Calculated properties

When a surface Zn atom (bonded to 4 O; 1.2 Å below the adsorbate-free surface's top heavy atom) beside intact adsorbed pyridine on hydroxylated wurtzite ZnO(0001), with 5.6 bridging OH per nm² (coverage 0.92 per nm²) is calculated with PBEsol ΔSCF on r²SCAN+rVV10 geometries (remark: the slab has an unscreened polarization field; the slab's own field lowers the top's lines by roughly 0.2 eV against the substrate's; a bond of the surface opens), the Zn 2p3/2 binding energy shift relative to the substrate peak is 0.31 eV. We ran PBEsol (partly with r²SCAN force constants) + T-matrix and Boltzmann transport on interstitial carbon in BN [F-43m] (charge state -1, 1 unpaired electron, free-carrier scattering neglected) (remark: the same calculation in r2SCAN missed its lab check on dopants that give free carriers; the defect's scattering is probably a little low; leaves out scattering by the defect's spin or reorientation; from a small supercell, whose images affect the defect strongly) and found that its κL at room temperature with 1 × 10¹⁷ defects/cm³ is 866 W/mK, its κL at room temperature with 1 × 10¹⁸ defects/cm³ is 845 W/mK, its kL (300 K, defect conc. 1e19 cm⁻³) is 705 W/mK, its 300 K lattice thermal conductivity at a defect density of 1E20 cm-3 is 379 W/mK and its kL (300 K, defect conc. 1e21 cm⁻³) is 141 W/mK. We ran PBEsol (partly with r²SCAN force constants) + T-matrix and Boltzmann transport on Bi on In's site in bixbyite In2O3 [Ia-3] (C2-symmetric In site, charge +2, no free-carrier scattering) (remark: the same calculation in r2SCAN missed its lab check on dopants that give free carriers; the defect's scattering is probably a little low) and found that its defect density threshold for 10% suppression of κph at room temperature is 1.2e+20 cm⁻³. We ran PBEsol on HSE06 geometries on tin replacing silicon paired with interstitial copper in low quartz (SiO2) (charge 0, spin 1/2, about C1 symmetry, nucleus: Cu with 3 O at 1.97 to 2.05 Å, part of the defect, 3.0 Å from the atom with the most spin) (remark: not checked against measurements; this charge is never the stable one) and found that its ⁶³Cu NQCC (eQV_zz/h) is -49.8 MHz.